Simulation summary

H-transfer step from adsorbed N(CH3)2 to the Mo(110) surface, N(CH3)2* → CH3NCH2* + H* by optB88-vdW//rev-vdW-DF2 (remark: the same calculation in rev-vdW-DF2 missed its lab check) => activation energy (Ea) relative to the adsorbed reactant state 0.78 eV
gas-phase reaction between NbF5 and CH3 yielding NbF4 and CH3F by abstraction by transition-state theory with Eckart tunneling on r2SCAN-D4//ωB97X-D3(BJ) (remark: not checked against measurements) => log₁₀ of the second-order rate constant (cm³ molecule⁻¹ s⁻¹) in the infinite-pressure limit at 100 °C -24.2, log₁₀ of the second-order rate constant (cm³ molecule⁻¹ s⁻¹) in the infinite-pressure limit at 200 °C -21.7, log₁₀ of the second-order rate constant (cm³ molecule⁻¹ s⁻¹) in the infinite-pressure limit at 300 °C -20.0, log₁₀ of the second-order rate constant (cm³ molecule⁻¹ s⁻¹) in the infinite-pressure limit at 400 °C -18.8
F on O's site in amorphous In-Zn oxide (In:Zn = 1:3), at an O site originally bonded to Zn at 1.96 Å, Zn at 1.96 Å, Zn at 2.00 Å, Zn at 2.05 Å, Fermi level at the conduction band minimum, against ½F2 and ½O2 by DFT-HSE06 (remark: a learned potential made the glass; not checked against measurements; one site in one model) => charged-state formation energy (q = +1) -0.96 eV
monoclinic hafnium oxide, Br_O, on the O site with 3 Hf neighbours at a mean 2.08 Å, net spin 0 μB at charge +3 and 1 μB at charge +2 by DFT-r2SCAN (remark: it has rearranged away from the named sites; one charge is never the lowest (negative U); the host also self-traps holes; such energies were too low in their lab check) => Franck-Condon photoionization energy for hole release from charge +3 2.95 eV
the reaction Al(N(CH3)2)3* + TiCpCl3* → Al(N(CH3)2)3Cl* + TiCpCl2* on Al-terminated Al3Ti(110) by rev-vdW-DF2 => TS Ti···Cl distance (bond cleavage) 3.43 Å, Al-Cl bond length in the transition state (forming bond) 2.81 Å, imaginary frequency of the transition state (magnitude, rigid slab) 67 cm⁻¹, net Bader charge on the adsorbate in the activated complex -2.12 e, change in forward activation energy on including zero-point energy 0.01 eV
gas-phase dissociative ionization e⁻ + Zr(NEt2) → Zr⁺ + NEt2 + 2 e⁻ by CCSD(T)//ωB97X-D3(BJ) (remark: not checked against measurements; a ground state's spin is unsure; an atom's spin-orbit lowering may be too small) => thermochemical threshold Eth(0 K) 10.23 eV
a-In–Ga–Zn–O with cation ratio In:Ga:Zn = 4:2:3, O atom (neighbours Ga at 1.81 Å (which has 4 O), Zn at 2.05 Å (4 O), In at 2.14 Å (6 O)), defect-free, quenched sample 4 by LAK ΔSCF on r2SCAN geometries (remark: not checked against measurements; a learned potential made the glass) => ΔBE(O 1s) relative to the O mean in the defect-free film -0.21 eV
low quartz (silica), O_i–P_Si, charge +1 by DFT-r2SCAN => Bader atomic charge at a single O site (distance to defect centre: 4.1 Å) -1.62 e
bare copper(111), reaction [C2H5O]* + Hf(OtBu)4 → OtBu* + [C2H5O]Hf(OtBu)3 (Hf(OtBu)4 = tetrakis(tert-butoxo)hafnium) at a full inhibitor layer of ethanol (bound by EtOH → C2H5O* + ½ H2; 4.7 per nm²), 1.48 nm² cell, gas at 10 Pa by transition-state theory on rev-vdW-DF2//r2SCAN+rVV10 (remark: not checked against measurements; a surface atom is drawn up, over an unknown barrier; no saddle was found; the products lie above the transition state; with estimated vibrations) => log10 of the net turnover frequency in s⁻¹ at 150 °C, neglecting competing reactions -12.5, log10 of the net turnover frequency in s⁻¹ at 250 °C, neglecting competing reactions -9.8, log10 of the net turnover frequency in s⁻¹ at 350 °C, neglecting competing reactions -8.0
polar o-phase (Pca21) ZrO2 (111) film with 5 layers of metal ions and vacuum on both sides, polar axis c, with 1 × (3 O replaced by 2 N) on each face per 46 Å² cell by r2SCAN+rVV10 (remark: not checked against measurements; it may have no barrier to the lower form; only metastable) => difference in vacuum energy level, positively poled face minus negatively poled face 0.17 eV, ionisation potential shift relative to the clean slab (measured from the bulk valence band maximum, averaged over the two faces) -0.33 eV
gas-phase dissociative electron attachment e⁻ + InMe2(iPr) → InMe(iPr)⁻ + CH3 by B2GP-PLYP-D3(BJ)//ωB97X-D3(BJ) (remark: not checked against measurements) => thermochemical threshold Eth(0 K) 1.32 eV
aqueous Ti(OH)3-OTi(OH)3 + HCl reaction (Ti–O cleavage, TiO2 cluster model), 3 further explicit waters, etchant at 1 mol/L, its parts already together, a path on which the metal first binds the new group by r2SCAN-D4/SMD//B3LYP-D4 (remark: this method missed its lab check; the change with temperature is unreliable; the metal has fewer neighbors than in many solids, so may react far more easily than its film; the metal may hold too few waters; ωB97M-V's barriers on metals are below measured ones; forms with a further bridge, which can be much lower, were left out) => log₁₀(k_TST/s⁻¹) per bond (80 °C, [preassociated etchant] = 1 M) 5.1
V_O in a-In-Ga-Zn-O (In:Ga:Zn = 1:4:1), 174-atom sample no. 1 by HISS (remark: a learned potential made the glass; not checked against measurements; corrected for the glass's own relaxation) => CTL (+2/0) depth from the CBM, most stable site at each charge -0.03 eV
4H-SiC (P63mc), interstitial B, 4H polytype, charge +1 by PBEsol (partly with r2SCAN force constants) + T-matrix (remark: not checked against measurements; the defect's scattering is probably a little low; a weak resonance can come from the cell's size; from a small supercell, whose images affect the defect strongly) => resonant frequency of phonon–defect scattering 6.6 THz
clean Si(001)-(2×1) whose top two atomic layers are Ge, reaction BH3(g) → BH2* + H* (dissociative adsorption) at the two atoms of one dimer (bare Ge and bare Ge), 2.36 nm² cell by r2SCAN+rVV10 => ZPE(TS) − ZPE(adsorbed state) -0.05 eV, change in the transition-state energy on including ZPE, versus separated reactants 0.04 eV, change in zero-point energy on adsorption, before reaction 0.09 eV, ΔZPE of reaction (separated reactants → product) 0.06 eV
wurtzite AlN with Sc on 25% of the cation sites, with the dopants confined to every second basal plane, stress-free, Al36Sc12N48 cell by r2SCAN+rVV10 => cell volume normalized per cation site 22.55 Å^3, axial ratio 1.571, mean dimensionless internal parameter, u 0.3873
zinc-blende BP (F-43m), interstitial Mg, charge +2 by DFT-r2SCAN => Mg-B bond length (4 nearest B atoms) 2.09 Å, Mg–B stretching force constant for the 4 nearest B neighbors 8.7 eV/Å², Mg-P bond length (6 nearest P atoms) 2.39 Å, Mg–P stretching force constant for the 6 nearest P neighbors 6.8 eV/Å²
amorphous phase of InGaZnO4 (270 K/ps quench), O atom (bonded to 2 Ga and 1 Zn; 2.48 Å from the defect) at an O vacancy holding two H (charge 0; as two H on metals; the missing O was bonded to 1 In, 1 Ga and 2 Zn; nearest metals Ga at 1.8 Å, Zn at 2.0 Å, In at 2.2 Å, Zn at 2.3 Å and In at 3.6 Å) by DFT-r2SCAN (remark: such values missed their lab check; a learned potential made the glass) => nuclear quadrupole coupling constant C_Q of ¹⁷O 6.15 MHz, η (EFG) 0.59
reaction Ni(CH3N(CH3)CH2C(CH3)O)(dmap)* → Ni(dmap)* + CH3N(CH3)CH2C(CH3)O* on Si-terminated NiSi2(111), dmap: 1-dimethylamino-2-propoxide by harmonic transition-state theory on optB88-vdW//rev-vdW-DF2 (remark: the same calculation in rev-vdW-DF2 missed its lab check on barriers) => log10 of the rate constant of the forward reaction in s⁻¹ at 200 °C 8.9, log10 of the rate constant of the forward reaction in s⁻¹ at 300 °C 9.6, log10 of the rate constant of the forward reaction in s⁻¹ at 400 °C 10.1, log10(k_rev/s⁻¹) at 300 °C, per site at unit coverages -0.7
antiparallel PtSe2/HfSe2 heterobilayer with AbC AcB stacking (PtSe2 on top), sites lettered from the bottom, anions in capitals, strained to a common lattice by rev-vdW-DF2 with spin-orbit coupling (remark: not checked against measurements) => Γ-point valence band edge referenced to the upper vacuum level -5.486 eV, proportion of the valence-band-edge state localised in layer 1 from the bottom 93 %, proportion of the valence-band-edge state localised in layer 2 from the bottom 7 %, conduction band edge at M with respect to the vacuum level above the slab -5.226 eV, layer 1 contribution to the CBM (layers counted from the bottom) 99 %, layer 2 contribution to the CBM (layers counted from the bottom) 1 %
gas-phase elimination of an atomic chlorine anion from SiHCl3⁻ to leave SiHCl2 by ωB97M-V//ωB97X-D3(BJ) (remark: not checked against measurements) => 0 K dissociation energy 1.62 eV
gaseous SiI3N(CH3)2, 10 Pa in 100 Pa of N2 by unimolecular rate theory on PBE0-D3(BJ) (remark: the same calculation in ωB97M-V missed its lab check on main-group rates) => log k upper limit (base 10, k in s⁻¹) for total one-step unimolecular decomposition at 100 °C -21.4, log k upper limit (base 10, k in s⁻¹) for total one-step unimolecular decomposition at 200 °C -13.2, log k upper limit (base 10, k in s⁻¹) for total one-step unimolecular decomposition at 300 °C -7.9, log k upper limit (base 10, k in s⁻¹) for total one-step unimolecular decomposition at 400 °C -4.1, temperature at which the upper bound on the total single-step unimolecular decomposition rate constant reaches 0.01 s⁻¹ 475 °C
gas-phase reaction CoCp(CO)(SMe2) → CoCp(SMe2) + CO by a collision-limit estimate on PBE0-D3(BJ) (remark: not checked against measurements; a ground state's spin is unsure) => upper-limit estimate of log10(k∞ / s⁻¹) at T = 200 °C 5.4, upper-limit estimate of log10(k∞ / s⁻¹) at T = 300 °C 7.9, upper-limit estimate of log10(k∞ / s⁻¹) at T = 400 °C 9.6
As-doped 4H-SiC (P6₃mc, 1.0×10²¹ cm⁻³, 2.08% of C sites substituted), periodic array of neutral dopants, site beside 4 Si (hexagonal), at the undoped r2SCAN lattice, site symmetry 3m, no spin-orbit coupling by HSE06 on r2SCAN geometries (remark: not checked against measurements; another form is close in energy, and other methods may prefer it) => Fermi energy above the conduction band edge for jellium doping of the pure host to the same electron density 0.334 eV
gas-phase dissociative ionization e⁻ + Mg(vinyl)Cl → MgCl + C2H3⁺ + 2 e⁻ by ωB97M-V//ωB97X-D3(BJ) (remark: not checked against measurements) => thermochemical threshold Eth(0 K) 11.57 eV
HI/W(110), clean surface, coverage 0.88 per nm², reacted: split into I (on W) and H (on W), 1 I-H bond opened by vdW-DF2 (remark: the same calculation in r2SCAN+rVV10 missed its lab check; other products may be lower) => ΔE_ads, reactive, from the gas phase (exothermic < 0) -2.53 eV
amorphous AlN, reaction Al-N + H2 → Al-H + H-N of one molecule with one Al-N bond, at one 1.97 Å bond picked as typical, with the attacked Al bonded to 4 N, and the leaving N to 4 Al at angles of 89°, 107° and 112° to the bond by r2SCAN+rVV10 (remark: a learned potential made the glass; other bonds change too; leaves out any barrier to the bond's final parting) => ΔZPE‡ relative to the separated gas molecule and glass host 0.16 eV
a-Al2O3 (7.2 OH/nm²), reaction O-H* + SiCl4 → O-SiCl3* + HCl, 1.11 nm² cell by ωB97M-V//r2SCAN+rVV10 (remark: r2SCAN+rVV10 missed its lab check on barriers; a higher saddle may lie on the way; includes a surface proton's move; one patch of a glass that a learned potential made; other bonds change too; the slab has a lower form) => activation barrier relative to the adsorbed state 0.22 eV
solid Co(C8H12P)(C8H12) (C8H12P has SMILES Cc1[p-]c(C)c(C)c1C, C8H12 has SMILES CC1=C(C)C(C)=C1C), molecular crystal, space group P21/c, 4 formula units per primitive cell by rev-vdW-DF2 => ⟨Co–P⟩ 2.273 Å, ⟨Co–C⟩ 2.021 Å, closest approach of carbon and hydrogen atoms in different molecules 2.51 Å, closest approach of phosphorus and hydrogen atoms in different molecules 3.04 Å, shortest intermolecular d(H···H) 2.41 Å
polar orthorhombic Hf0.5Zr0.5O2 (space group 29) with cation-site Sm at 6.25% and compensating O vacancies on 1.56% of the O sublattice, stress-free, one quasi-random Hf15Zr15Sm2O63 cell, lowest unconstrained path found for polarization reversal in 32 formula units by DFT-PBEsol (remark: not checked against measurements) => energy barrier to polarisation reversal, ΔEb 38.7 meV per formula unit
asymmetric grain boundary in MnP-type RhSi with boundary planes (1 -1 3) and (-2 -3 4) and a misorientation angle of 41° by DFT-PBEsol (remark: not checked against measurements) => grain boundary formation energy 1.3 J/m²
CCHCHCHCHC(ads) → CHCHCHC(ads) + CHC(ads) on C54-phase TiSi2(111) with Si termination by rev-vdW-DF2 (remark: the barrier may be far too high, as the path may not begin at the reactant's lowest pose) => stretched C–C distance of the dissociating bond in the transition state 1.85 Å, imaginary frequency of the transition state (magnitude, rigid slab) 297 cm⁻¹, net Bader charge on the adsorbate in the activated complex -4.19 e, change in forward activation energy on including zero-point energy -0.11 eV